Computed values

Q: What does DFT (r2SCAN) give for BeGeOs [P3_112]?
A: The K_0 is 232 GPa.

Task: estimate the DFT (r2SCAN) result for ZrTaB4 [P6/mmm].
Answer: K_0 278 GPa

Task: estimate the DFT (r2SCAN) result for MgCuAs [P4/nmm].
Answer: theoretical bandgap 0.1 eV

Task: estimate the r2SCAN+rVV10 result for La7Te8 [Fm-3m].
Answer: shear modulus G 27 GPa and Young's modulus (Y) 68 GPa